Simulation summary

With hybrid DFT (HSE06), we obtain for a Ga vacancy (VGa) in GaAs (charge 0, spin 3/2, about C3v symmetry, nucleus: As with 3 Ga at 2.45 to 2.46 Å, 3.85 Å from the atom with the most spin, mean of 3 alike) (remark: the isotropic part lacks core polarization; in a test radical the isotropic part was over 25% off the all-electron value) an isotropic part of the ⁷⁵As hyperfine interaction of 136 MHz and a b(⁷⁵As) (anisotropic hf term, A∥ = a + 2b) of 44.3 MHz.
With DD-PBE0 on HSE06 geometries, we obtain for interstitial As in diamond cubic Si (space group Fd-3m) (charge 0, spin 1/2, about Cs symmetry, nucleus: As with 3 Si at 2.27 to 2.71 Å, part of the defect and with the most spin) (remark: the isotropic part lacks core polarization) an isotropic part of the ⁷⁵As hyperfine interaction of -8.59 MHz and a b(⁷⁵As) (anisotropic hf term, A∥ = a + 2b) of 133 MHz.
Calculations on an As–B defect pair (AsSi–BSi) in alpha-quartz SiO2 (space group P3_221, no. 154) (charge +1, spin 1/2, about C1 symmetry, nucleus: As with 4 O at 1.66 to 1.68 Å, part of the defect, 3.92 Å from the atom with the most spin) with DD-PBE0 on HSE06 geometries (remark: HSE06, which gave the structure, may spread the hole too far; the isotropic part lacks core polarization) yield an isotropic part of the ⁷⁵As hyperfine interaction of -7.55 MHz and a b(⁷⁵As) (anisotropic hf term, A∥ = a + 2b) of -0.10 MHz.
Calculations on As on N's site in β-Si3N4 (space group P63/m) (charge +1, spin 1/2, on the N site with 3 Si at a mean 1.73 Å, about C3h symmetry, nucleus: As with 3 Si at 2.18 Å, part of the defect and with the most spin) with hybrid DFT (HSE06) (remark: this charge is never the stable one; the isotropic part lacks core polarization; in a test radical the isotropic part was over 25% off the all-electron value) yield an isotropic part of the ⁷⁵As hyperfine interaction of 146 MHz and a b(⁷⁵As) (anisotropic hf term, A∥ = a + 2b) of 256 MHz.
With hybrid DFT (HSE06), we obtain for a substitutional As atom (AsC) in cubic diamond (C) (charge 0, spin 1/2, about C3v symmetry, nucleus: As with 4 C at 1.77 to 1.79 Å, part of the defect and with the most spin) (remark: the cell is far too small for this state; the isotropic part lacks core polarization; in a test radical the isotropic part was over 25% off the all-electron value) an isotropic part of the ⁷⁵As hyperfine interaction of 12.2 MHz and a b(⁷⁵As) (anisotropic hf term, A∥ = a + 2b) of 31.1 MHz.
With PBEsol on HSE06 geometries, we obtain for an As dopant on a N site (AsN) in AlN (charge +1, spin 1/2, about C3v symmetry, nucleus: As with 4 Al at 2.27 to 2.47 Å, part of the defect and with the most spin) (remark: the isotropic part lacks core polarization; in a test radical the isotropic part was over 25% off the all-electron value) an isotropic part of the ⁷⁵As hyperfine interaction of 21.8 MHz and a b(⁷⁵As) (anisotropic hf term, A∥ = a + 2b) of 177 MHz.
With PBEsol on HSE06 geometries, we obtain for an As dopant on an O site (AsO) in monoclinic Ga2O3 (charge 0, spin 1/2, on the O site with 3 Ga at a mean 1.91 Å, about Cs symmetry, nucleus: As with 3 Ga at 2.26 to 2.34 Å, part of the defect and with the most spin) (remark: this charge is never the stable one; the isotropic part lacks core polarization; in a test radical the isotropic part was over 25% off the all-electron value) an isotropic part of the ⁷⁵As hyperfine interaction of 241 MHz and a b(⁷⁵As) (anisotropic hf term, A∥ = a + 2b) of 206 MHz.
With r2SCAN on HSE06 geometries, we obtain for an As dopant on an O site (AsO) in alpha-Al2O3 (charge 0, spin 1/2, about C2 symmetry, nucleus: As with 4 Al at 2.15 to 2.28 Å, part of the defect and with the most spin) (remark: the isotropic part lacks core polarization; in a test radical the isotropic part was over 25% off the all-electron value) an isotropic part of the ⁷⁵As hyperfine interaction of 13.5 MHz and a b(⁷⁵As) (anisotropic hf term, A∥ = a + 2b) of 263 MHz.